DFT results

LiScO₂ (lithium scandate) (I4₁/amd, no. 141); r2SCAN with HSE06 band edges; p type limit above valence band: 1.29 eV; n type limit below conduction band: 0.22 eV
TeSe₅ (C2, no. 5); r2SCAN+rVV10 with HSE06 band edges; p type limit above valence band: -0.31 eV
NaPO₃NH₃ (monosodium phosphoramidate) (P6₃, no. 173); r2SCAN with HSE06 band edges (remark: only lower bounds); p type limit above valence band: 2.12 eV; n type limit below conduction band: 2.43 eV
LiGeBO₄ (I4̄, no. 82); r2SCAN with HSE06 band edges (remark: only lower bounds); p type limit above valence band: 2.30 eV; n type limit below conduction band: 1.53 eV
ordered GaAs₀.₇₅P₀.₂₅ (P4̄3m, no. 215); r2SCAN with HSE06 band edges; p type limit above valence band: -0.80 eV; n type limit below conduction band: -0.16 eV
PbC₁₂N₄H₁₀Br₂ (P1̄, no. 2); r2SCAN+rVV10 with HSE06 band edges; p type limit above valence band: 1.29 eV
Y₃CuSiS₇ (P6₃, no. 173); r2SCAN with HSE06 band edges; p type limit above valence band: 0.03 eV; n type limit below conduction band: 0.62 eV
Nb₂Pd₃Se₈ (Pbam, no. 55); r2SCAN with HSE06 band edges (remark: only lower bounds); p type limit above valence band: -0.52 eV; n type limit below conduction band: -0.87 eV